Calculated properties

transition-state theory on optB88-vdW//r²SCAN+rVV10 predicts that ZrCl4 adsorbed on a full inhibitor layer of (dimethylamino)trimethylsilane (bound by SiMe3(NMe2) + H* → SiC3H9* + C2H7N; 2.5 per nm²), less one molecule per cell, on amorphous HfO$_2$ with 6.7×10¹⁴ OH/cm² (1.19 nm² supercell) (remark: not checked against measurements; one patch of a glass that a learned potential made; with estimated vibrations) has an Arrhenius E$_a$ for molecular desorption at 250 °C of 2.10 eV, a log10 of the molecular desorption rate constant in s⁻¹ at 150 °C of -5.9, a log10 of the molecular desorption rate constant in s⁻¹ at 250 °C of -1.1 and a log10 of the molecular desorption rate constant in s⁻¹ at 350 °C of 2.1.